First-principles data

α-Al2O3 (space group #167), Y_Al–H_i pair, charge +1, C1 symmetry, local vibrational mode: the 3rd highest of 3, a bend or wag of H across its bond to O / DFT (r2SCAN) (remark: may lie within the host's longitudinal optical band) / fractional contribution of the defect's hydrogen atom to the kinetic energy of the mode: 0.49 / squared amplitude of the normalised mass-weighted eigenvector on one O atom at a distance of 0.99 Å from the defect H: 0.07 / angle between the c axis and the displacement of the defect H atom: 78 deg